Simulation summary

With r2SCAN+U, we obtain for Sr2CePuO6 (P2_1/c, monoclinic) a magnetization M of 0.40 μB per atom. Calculations on HfMnAu4 (P4/mmm, tetragonal) with r2SCAN yield a magnetization M of 0.71 μB per atom. Calculations on Rh3In2Sn (P-3m1, trigonal) with r2SCAN yield a magnetization M of 0.12 μB per atom. With r2SCAN+rVV10, we obtain for K2Ce2VS6 (C2/m, monoclinic) a magnetization M of 0.27 μB per atom. With r2SCAN, we obtain for Co5Ni4Ir (P1, triclinic) a magnetization M of 1.30 μB per atom. With r2SCAN, we obtain for MnFe2AuN (P4/mmm, tetragonal) a magnetization M of 1.81 μB per atom. Calculations on Y5Sc (Amm2) with r2SCAN yield a magnetization M of 0.68 μB per atom. Calculations on La2FeCoGe2C (Cm, monoclinic) with r2SCAN yield a magnetization M of 0.00 μB per atom. Calculations on Y6MnSb2 (P-62m, hexagonal) with r2SCAN+rVV10 yield a magnetization M of 0.15 μB per atom. Calculations on Co2Ni8Zn (C2/m) with r2SCAN yield a magnetization M of 0.80 μB per atom. With r2SCAN+U, we obtain for CsFePuCl6 (C2, monoclinic) a magnetization M of 0.11 μB per atom. Calculations on Y3Ti2Al9 (Immm, orthorhombic) with r2SCAN yield a magnetization M of 0.00 μB per atom. With r2SCAN+U, we obtain for NiCrAsO6 (P42nm) a magnetization M of 0.33 μB per atom. With r2SCAN, we obtain for V3Mo2Au (P4/mmm, tetragonal) a magnetization M of 0.00 μB per atom. With r2SCAN+U, we obtain for Pb2MnNpO6 (P2_1/c, monoclinic) a magnetization M of 0.60 μB per atom. Calculations on GdOs2GeSi (I4mm, tetragonal) with r2SCAN yield a magnetization M of 1.44 μB per atom. With r2SCAN+U, we obtain for UGeMoO6 (P4_2nm, tetragonal) a magnetization M of 0.44 μB per atom. Calculations on C20H16Br2CuN8S2 (P-1, triclinic) with r2SCAN+rVV10 yield a magnetization M of 0.02 μB per atom. Calculations on CeHfF7 (P2_1, monoclinic) with r2SCAN+U yield a magnetization M of 0.11 μB per atom. With r2SCAN+U, we obtain for Ba2ScMoO6 (P4_2/mnm, tetragonal) a magnetization M of 0.10 μB per atom. With r2SCAN+U, we obtain for Bi2NiRuO8 (Cmmm, orthorhombic) a magnetization M of 0.00 μB per atom. Calculations on Rb3Cu2FeCl9 (P-3m1, trigonal) with r2SCAN+U yield a magnetization M of 0.27 μB per atom. Calculations on Nb3VSe6 (P6322) with r2SCAN yield a magnetization M of 0.20 μB per atom. Calculations on MnNiRh14 (P4/mmm, tetragonal) with r2SCAN yield a magnetization M of 0.04 μB per atom. Calculations on SrCrF4 (I4/mcm, tetragonal) with r2SCAN+U yield a magnetization M of 0.67 μB per atom. With r2SCAN, we obtain for BaV2P2 (I4/mmm, tetragonal) a magnetization M of 0.00 μB per atom. With r2SCAN, we obtain for Sc5Sb2P (Pnma, orthorhombic) a magnetization M of 0.00 μB per atom. Calculations on Cs2Y2PuS6 (C2/m, monoclinic) with r2SCAN+rVV10 yield a magnetization M of 0.00 μB per atom. Calculations on Rb3Mn2Cl2F5 (I4/mmm) with r2SCAN+U yield a magnetization M of 0.00 μB per atom. With r2SCAN, we obtain for Mn3Fe2 (R-3m) a magnetization M of 0.00 μB per atom. With r2SCAN, we obtain for RbKAgF6 (Cm, monoclinic) a magnetization M of 0.00 μB per atom. Calculations on Fe2BiO (I41/amd) with r2SCAN yield a magnetization M of 0.00 μB per atom.